DFT-r2SCAN predicts that GaAl4As5 (I-4) (temperature: 300) has a lattice thermal conductivity along the c axis at 300 K (BTE, r2SCAN) of 44.26 W m-1 K-1.

DFT-r2SCAN gives Ba<sub>4</sub>ZrAs<sub>4</sub> (P2<sub>1</sub>/c) an enthalpy of formation of -1.4 eV atom⁻¹.

DFT-r2SCAN gives CoSn (P6/mmm) a calculated density of 8.62 g/cm3, an energy above the convex hull of competing phases of 52 meV/atom, a cohesive energy E<sub>c</sub> of 3.94 eV atom⁻¹ and a total DOS at the Fermi energy of 0.51 per eV per atom.

DFT-r2SCAN gives CoNiSi (C2/m) a magnetic moment of 0.0 μ_B/atom.

DFT-r2SCAN gives Gd<sub>5</sub>Ti<sub>2</sub>TaO<sub>14</sub> (P1) (remark: without LO-TO splitting) a highest Γ-point phonon frequency of 824 1/cm.

DD-r2SCANH with spin-orbit coupling predicts that ZnBeS2 (I-42d) has a difference between the lowest direct and fundamental band gaps (E<sub>dir</sub> − E<sub>g</sub>) in DD-r2SCANH of 0.00 eV.

DFT-r2SCAN gives Cu<sub>7</sub>Ni<sub>4</sub>Ti<sub>2</sub>VO<sub>14</sub> (C2/m) a shear modulus of 48 GPa and a modulus of elasticity in tension of 131 GPa.

DFT-r2SCAN predicts that the (120) PbW<sub>2</sub>Re<sub>2</sub>O<sub>12</sub> surface (Fmmm) has a specific surface energy of 1.0 J m-2.

DFT-HSE06 predicts that Sc3BO6 (Cmc21) has a computed minimum direct band gap of 5.63 eV.

DFT-PBEsol gives Tb<sub>2</sub>MgGe<sub>2</sub>H (P4/mbm) (remark: 4f moments left out) a magnetic moment of 0.0 μ_B/atom.

DFT-r2SCAN predicts that the (01-12) Sc<sub>3</sub>Au<sub>3</sub>SnGe<sub>2</sub> surface (P3m1) has a specific surface energy of 1.3 J m-2.

r2SCAN+rVV10 gives ordered Hg<sub>0.25</sub>Zn<sub>0.75</sub>Sb<sub>2</sub> (P2<sub>1</sub>) an enthalpy of formation of 0.0 eV atom⁻¹.